First-principles data

ordered MoSe0.5Te1.5 (Imm2) by rev-vdW-DF2 → volume per atom 24.5 Å³/atom
AsGa5N4 (R3m) by GFN1-xTB (tight binding) → B0 81 GPa
Ir2Sn (P63/mmc), at 10 GPa by DFT-PBEsol → length of lattice vector a 4.415 Å, lattice constant c 5.500 Å, mass density 18.00 g/cm³, mean nearest-neighbor separation 2.616 Å, average distance from the Ir site to its first coordination shell 2.831 Å
H2Hf2Pd (I4/mmm), ε_biax = -1.5% in the (001) plane by DFT-PBE → density of states within about 0.2 eV of the Fermi energy 0.618 states/eV per atom, strain energy 1.432 meV per atom, mean in-plane stress σ∥ (positive = tensile) -1.393 GPa